DFT results

Ti5Ga (Cmmm), +3% uniaxial strain along [001], other dimensions held | HISS | density of states within about 0.2 eV of the Fermi level: 0.897 states/eV per atom